Simulation summary

Crystal & Case & Theory & Remark & Base-10 logarithm of the forward reaction rate constant in s⁻¹ at 200 °C & Base-10 logarithm of the forward reaction rate constant in s⁻¹ at 300 °C & Base-10 logarithm of the forward reaction rate constant in s⁻¹ at 400 °C \\
\hline
MoCl$_{4}$* → MoCl$_{3}$* + Cl* on Mo(321) already carrying 7.2 × 10¹⁴ CH$_{3}$/cm² & slab area 1.11 × 10⁻¹⁴ cm² per cell & harmonic transition-state theory on optB88-vdW//rev-vdW-DF2 & the same calculation in rev-vdW-DF2 missed its lab check on clean surfaces' barriers; the layer rearranges into a higher form than its reference, and a lower one may exist; an adsorbed state may be short-lived; the saddle has no imaginary mode on a rigid slab; the search may have missed a lower arrangement of the layer; may be too fast, as any rise to the separated fragments isn't counted & 9.4 & 10.1 & 10.5 \\
reaction NiCp(NO)* → Ni(NO)* + (Cp)* on Ni-terminated δ-Ni2Si(100) (axes b < a < c) & - & harmonic transition-state theory on RPBE//rev-vdW-DF2 & an adsorbate's ring lies on the surface, and has nearly left its metal & 2.5 & 4.4 & 5.7 \\